First-principles data

bis(1-dimethylamino-2-propoxo)copper adsorbed on α-cristobalite SiO2(101) with 4.9 single silanols per nm², coverage 0.61 per nm², intact by ωB97M-V//r2SCAN+rVV10 (remark: the same calculation in r2SCAN+rVV10 missed its lab check) => adsorbate binding energy E<sub>b</sub> (more negative = stronger binding) -1.91 eV
pair of neutral Al and Ti atoms in vacuum, lowest electronic state found, relative to the separate atoms by scalar-relativistic CCSD(T) (remark: not checked against measurements) => potential energy of interaction with the atoms 2 Å apart 0.796 eV, potential energy of interaction with the atoms 2.2 Å apart -0.261 eV
gas-phase ligand exchange Ir(EtCp)(cod) + Al(CH3)3 → Ir(CH3)(cod) + Al(EtCp)(CH3)2, cod: 1,5-cyclooctadiene by ωB97M-V//ωB97X-D3(BJ) (remark: not checked against measurements) => enthalpy change of the reaction at 298 K 186.1 kJ mol⁻¹, Gibbs free energy of reaction at 100 °C and 1 bar 176.1 kJ mol⁻¹, Gibbs free energy of reaction at 200 °C and 1 bar 172.6 kJ mol⁻¹, Gibbs free energy of reaction at 300 °C and 1 bar 169.0 kJ mol⁻¹, Gibbs free energy of reaction at 400 °C and 1 bar 165.3 kJ mol⁻¹
an isolated pair of neutral N and Mg atoms, lowest electronic state found, relative to the separate atoms by scalar-relativistic PBE0 (remark: not checked against measurements) => potential energy of interaction with the atoms 1.3 Å apart 6.780 eV, potential energy of interaction with the atoms 1.4 Å apart 3.780 eV, potential energy of interaction with the atoms 1.5 Å apart 1.810 eV, potential energy of interaction with the atoms 1.6 Å apart 0.631 eV, potential energy of interaction with the atoms 1.8 Å apart -0.448 eV, potential energy of interaction with the atoms 2 Å apart -0.856 eV
Mo2N (fcc metal with ordered N in half of its octahedral holes)(001) / hcp Ru(0001) junction, listed from the bottom up, matched at 6:17 surface cells, strained by up to 1.8%, each crystal's close-packed rows turned from the last one's by 4° by r²SCAN (remark: an idealized interface) => net Bader charge per unit area on the bottom Mo<sub>2</sub>N layer 1.5 e/nm², upper ruthenium net Bader charge per unit area -1.5 e/nm²
intermetallic Al<sub>3</sub>Sc in Pm-3m, SISF on (111), with a shift of 1/3[-1-12] by LDA on r2SCAN geometries (remark: the same calculation in r2SCAN missed its lab check) => planar fault energy 259 mJ/m²
the reaction SiI3N(C(CH3)(NCH3))(CH3)* → Me-amd* + SiI3* on Si-terminated IrSi(011) (axes b < a < c), Me-amd: N,N'-dimethylacetamidinate by r2SCAN+rVV10//rev-vdW-DF2 (remark: the same calculation in rev-vdW-DF2 missed its lab check; the path may rise further; a lower path, on which other bonds change too, may exist; only an estimate, as no saddle converged; further bonds break past the saddle) => transition-state level on the energy profile, with the gas-phase reactant as zero -1.22 eV
perovskite SrTiO<sub>3</sub> with 1 Zn_Ti and 2 Ta_Ti substitutions in 8 formula units, lowest arrangement found, stress-free, space group P1, pseudocubic axes a ≤ b ≤ c by DFT-LDA (remark: not checked against measurements; the cell is polar, so this may be a frozen ferroelectric's response; its symmetry isn't settled; omits the quantum motion that keeps real SrTiO3 non-polar; includes local shifts around the defects) => point-charge polarization with formal ionic charges 6.7 μC/cm²
reduced-density amorphous InGaZnO<sub>4</sub> (ρ = 4.75 g cm⁻³), O atom (neighbours Zn at 1.90 Å (which has 3 O), Zn at 1.96 Å (4 O), In at 2.06 Å (3 O); 4.19 Å from the defect) at an O vacancy holding one H (charge 0; as H on metal; the missing O was bonded to 2 In and 1 Zn; nearest metals Zn at 1.7 Å, In at 2.3 Å, In at 2.4 Å, Ga at 3.2 Å and Ga at 3.7 Å) by HSE06 on r2SCAN geometries (remark: not checked against measurements; a learned potential made the glass; this form is never the stable one in HSE06) => one-third of the trace of the ¹⁷O hyperfine tensor -79.0 MHz, ¹⁷O hyperfine coupling A<sub>xx</sub> (smallest-magnitude principal value) -61.0 MHz, ¹⁷O hyperfine principal value (intermediate in magnitude) -62.0 MHz, principal ¹⁷O hyperfine coupling constant of largest magnitude -115 MHz
the gas-phase dissociation Hf(MeCp)Me(OMe) → Hf(MeCp)Me + OCH3 by B2GP-PLYP-D3(BJ)//ωB97X-D3(BJ) (remark: not checked against measurements) => bond dissociation energy (BDE) at 0 K 5.39 eV
gaseous GeH3I⁻, doublet, anion of: iodogermane by ωB97X-D3(BJ) => zero-point energy 0.557 eV, lowest vibrational frequency in the harmonic approximation 97 1/cm, highest harmonic frequency 2024 1/cm
gaseous SiH3O, name: siloxy radical by PBE0-D3(BJ)//ωB97X-D3(BJ) (remark: not checked against measurements) => vertical ionization potential 11.19 eV, adiabatic ionization energy (rearranged cation) 6.29 eV, vertical electron affinity EA_v 2.55 eV, VDE of the anion 3.41 eV
gas-phase reaction RhF5 → RhF4 + F by optB88-vdW//PBE0-D3(BJ) (remark: not checked against measurements) => reaction enthalpy Δ<sub>r</sub>H at T = 298 K 211.8 kJ mol⁻¹
exit-channel complex of the gas-phase PtCl₂(CO)₂ + Zn(C₂H₅)₂ → Pt(C₂H₅)Cl(CO)₂ + Zn(C₂H₅)Cl ligand exchange, spin-zero state by r2SCAN-D4//ωB97X-D3(BJ) (remark: not checked against measurements) => relative enthalpy at 298 K (vs. separated reactants) -154.4 kJ mol⁻¹
O/Cu(110) with 16.7 O atoms nm⁻² adsorbed on the originally clean surface, 0.72 nm² cell by r2SCAN+rVV10 (remark: a rebuilt layer, which a real surface needn't reach; r2SCAN+rVV10's magnetism here may be an artefact) => mean Bader charge of lifted surface Cu bonded to 2 O from the added atoms, before modification -0.01 e, mean q<sub>Bader</sub>(Cu) after modification, lifted surface Cu bonded to 2 added O atoms 0.68 e, mean length before the modification step of the back bonds to copper that remain intact, at a lifted surface copper atom bonded to 2 of the added oxygen atoms 2.478 Å, mean Cu–Cu back-bond length after modification (intact bonds, lifted surface Cu bound to 2 added O) 2.769 Å
adsorbed Mo atom on the Al termination of C2/m Al<sub>8</sub>Mo<sub>3</sub>(100), ideal cut, lowest-energy termination, cell with β = 101° by GGA-PBEsol (remark: not checked against measurements; its lowest form is Mo on Al's site plus Al adatom; uses lower magnetic states in which it wasn't relaxed) => E<sub>f</sub>^eff at 300 °C (relative to stoichiometric bulk) 1.24 eV
clean Si<sub>0.75</sub>Ge<sub>0.25</sub>(001)-(2×1) strained to Si (−1.0%), reaction Si2H6(g) → Si2H5* + H* (dissociative adsorption; Si2H5 goes to the Ge atom and H to the Si atom) at the two atoms of one dimer (bare Si and bare Ge), 2.36 nm² cell by r2SCAN+rVV10 (remark: one random arrangement of the alloy) => ZPE correction to the activation barrier, relative to the adsorbed state -0.02 eV, ZPE correction to the transition state energy, referenced to the separated reactants 0.00 eV, zero-point vibrational contribution to ΔE<sub>ads</sub> in the pre-reaction state 0.02 eV, zero-point vibrational contribution to the energy of reaction, with the separated reactants as the zero of energy and the product as the final state 0.03 eV
elementary step cyclo[CCHCHCHCH]* + O* -> cyclo[CCCHCHCH]* + OH* on the Mo(111) surface by r2SCAN+rVV10//rev-vdW-DF2 (remark: not checked against measurements) => reaction energy with each species adsorbed separately -0.20 eV
zinc blende Ga0.75Sc0.25N with La on 12.5% of the cation sites, stress-free, one quasi-random Ga30Sc12La6N48 cell by HSE06 on r2SCAN+rVV10 geometries (remark: this method missed its lab check) => computed band gap (counting any defect levels) 2.83 eV
third transition state in the aqueous cleavage of the Si-Si bond of Si(SiH3)(OH)2-SiH3 (a cluster model of silicon) by F⁻ with NH4⁺, 3 further explicit waters, etchant at 1 mol/L, its parts already together, associative path; at this point: H transfer by ωB97M-V/SMD//B3LYP-D4 => IAO charge on the central Si atom 1.57 e, IAO charge on the leaving Si -0.08 e
gas-phase reaction TiCp(OMe)3 + H2 → TiCpH(OMe)2 + MeOH by transition-state theory on PBE0-D3(BJ) (remark: not checked against measurements) => log10 of the pseudo-first-order rate coefficient (s⁻¹) at 200 °C under 100 Pa of the co-reactant -11.8, log10 of the pseudo-first-order rate coefficient (s⁻¹) at 300 °C under 100 Pa of the co-reactant -9.1, log10 of the pseudo-first-order rate coefficient (s⁻¹) at 400 °C under 100 Pa of the co-reactant -7.3
HI adsorbed on the clean NiSi(010) surface, indexed in the Pnma setting with b shortest, coverage 0.89 per nm², intact by r2SCAN+rVV10 (remark: the thin slab distorts; at best metastable, as a reacted form is lower in r2SCAN+rVV10) => surface distortion energy 0.07 eV, deformation energy of the adsorbate 0.01 eV, interaction energy between the deformed adsorbate and the deformed surface -0.70 eV, E<sub>ads</sub>,nl (nonlocal dispersion part of the adsorption energy) -0.21 eV, change in zero-point energy upon adsorption 0.03 eV, top harmonic vibrational wavenumber of the adsorbate 2141 1/cm
acetic acid adsorbed on clean Co(0001), coverage 1.19 per nm², intact by vdW-DF2 (remark: the same calculation in r2SCAN+rVV10 missed its lab check) => adsorbate binding energy E<sub>b</sub> (more negative = stronger binding) -0.48 eV
rutile SnO<sub>2</sub>, Y<sub>Sn</sub> defect by HSE => minimum Y–O interatomic distance in charge state +1 2.09 Å, yttrium displacement from the lattice site in the +1 charge state 0.42 Å, minimum Y–O interatomic distance in charge state 0 2.12 Å, yttrium displacement from the lattice site in the 0 charge state 0.17 Å, minimum Y–O interatomic distance in charge state -1 2.18 Å, yttrium displacement from the lattice site in the -1 charge state 0.00 Å
reconstructed bare β-Ga<sub>2</sub>O<sub>3</sub>(010) after substitution of Cl for O (7.3 O sites per nm², 2 Cl per site), reaction O(surface) + Cl2(g) → 2 Cl(surface) + 1/2 O2(g), 1.37 nm² cell by rev-vdW-DF2//r2SCAN+rVV10 (remark: not checked against measurements; a rebuilt layer, which a real surface needn't reach) => average ΔE of reaction over the coverage range from zero to the present coverage -0.68 eV
c-Si, N<sub>i</sub>–S<sub>Si</sub> center, charge +1, atom: S with 3 Si at 2.30 to 2.33 Å, part of the defect by r2SCAN ΔSCF (remark: such values missed their lab check, which had only other elements; one k-point can split like atoms by about 0.3 eV) => S 2p BE shift due to initial-state effects, relative to the S-on-Si defect at q = 0 0.15 eV
Hf(NEtMe)4 adsorbed on bare TiN(100), coverage 0.56 per nm², intact by rev-vdW-DF2 (remark: the same calculation in r2SCAN+rVV10 missed its lab check) => adsorbate binding energy E<sub>b</sub> (more negative = stronger binding) -2.28 eV
P42/nmc-phase ZrO<sub>2</sub> whose cation sites are 6.25% Sc and whose O sites are 1.56% vacant, the vacancies compensating the dopant, stress-free, one quasi-random Zr30Sc2O63 cell by DFT-LDA (remark: not checked against measurements) => shortest pseudocubic lattice parameter 5.028 Å, second-longest pseudocubic lattice parameter 5.028 Å, maximum pseudocubic lattice parameter 5.090 Å
gaseous tricarbonyl(2,3-dimethylbutadiene)ruthenium (Ru(dmbd)(CO)3), C atom (bonded to 2 H, C and Ru; one of 2 alike), isolated molecule by HSE06 ΔSCF on r2SCAN+rVV10 geometries (remark: its lab check passed, but lacked some of these elements) => C 1s core-electron binding energy (CEBE) relative to vacuum after calibration to a single measured line 289.82 eV, C 1s XPS peak shift in binding energy, referenced to C with 4 bonded H neighbours in CH<sub>4</sub> vapour -1.02 eV
substitutional N on the O site in amorphous Ga-Zn-O (Ga:Zn = 1:2), at an O site originally bonded to Ga at 1.92 Å, Zn at 1.96 Å, Zn at 1.99 Å, Zn at 2.09 Å, Fermi level at the conduction band minimum, against ½N2 and ½O2 by DD-PBE0 (remark: a learned potential made the glass; not checked against measurements, and a related check on crystals missed; one site in one model) => defect formation energy E^f[X^q] for q = +1 6.41 eV, defect formation energy E^f[X^q] for q = -1 2.58 eV
Hf on S's site in free-standing monolayer 1T-HfS2 by r2SCAN+rVV10+SOC (remark: such values missed their lab check) => (+/2+) thermodynamic transition level above the valence band edge 0.75 eV, (+/2+) thermodynamic transition level below the conduction band edge 0.81 eV, (+2/+1) transition level referenced to vacuum -5.89 eV, (0/+) thermodynamic transition level above the valence band edge 1.18 eV, (0/+) thermodynamic transition level below the conduction band edge 0.38 eV, (+1/0) transition level referenced to vacuum -5.46 eV
H-passivated Si(001)-2×1, except at the reaction site, with a single subsurface P atom just below that site, reaction Si2H6(g) → SiH3* + SiH3* (dissociative adsorption) at the two atoms of one dimer (bare Si and bare Si), 2.36 nm² cell by r2SCAN+rVV10 => smaller of the two new Si–Si bond distances in the product structure 2.34 Å, length of the longer of the two new Si–Si bonds in the product 2.34 Å